Computed values

(110)-oriented RuZnB<sub>4</sub> surface (Pmm2), 9.8 Å film
functional: GGA-PBEsol
average DOS within approximately ±0.2 eV of the Fermi level: 0.252 states/eV per atom

CsSi (Cmcm), (001) surface, 9.7 Å film
functional: SCAN
average DOS within approximately ±0.2 eV of the Fermi level: 0.673 states/eV per atom

InSb, (100) film, about 12 Å thick, with As for the outermost Sb
functional: rVV10
average DOS within approximately ±0.2 eV of the Fermi level: 0.426 states/eV per atom

Hf2ZrMoPb2 (Immm), (001) surface, 7.6 Å film
functional: GGA-PBEsol
average DOS within approximately ±0.2 eV of the Fermi level: 0.592 states/eV per atom

Co2ZrSi2 (I4/mmm)
functional: revPBE
average DOS within approximately ±0.2 eV of the Fermi level: 0.550 states/eV per atom

FeB-type TiSi (Pnma), (001) surface, 10.0 Å film
functional: vdW-DF-C09
average DOS within approximately ±0.2 eV of the Fermi level: 0.856 states/eV per atom

NiCu<sub>5</sub> (C2/m)
functional: r²SCAN
average DOS within approximately ±0.2 eV of the Fermi level: 0.383 states/eV per atom

SrSnP, film with its surfaces parallel to the (100) planes, about 9 Å thick (on the ordered crystal's own axes), with Sb for the outermost Sn
functional: PBE+SOC
average DOS within approximately ±0.2 eV of the Fermi level: 0.449 states/eV per atom

HfSeTe (P3m1), 2D sheet, 1 layer
functional: rev-vdW-DF2
average DOS within approximately ±0.2 eV of the Fermi level: 0.162 states/eV per atom

GdZnSi (P-6m2)
functional: GGA-PBEsol
average DOS within approximately ±0.2 eV of the Fermi level: 0.472 states/eV per atom
mean Fermi velocity ⟨v<sub>F</sub>⟩: 4.714 10⁵ m/s
spin polarisation of the electronic states near the Fermi level: -21.17 %
largest atomic spin magnetic moment: 6.869 μ_B

TaMo<sub>4</sub> (R-3m)
functional: GGA-PBE
average DOS within approximately ±0.2 eV of the Fermi level: 0.477 states/eV per atom

bcc Fe (Im-3m), (110) surface, 7.9 Å film
functional: GGA-PBEsol
average DOS within approximately ±0.2 eV of the Fermi level: 1.218 states/eV per atom
spin polarisation of the electronic states near the Fermi level: 21.19 %
largest atomic spin magnetic moment: 2.415 μ_B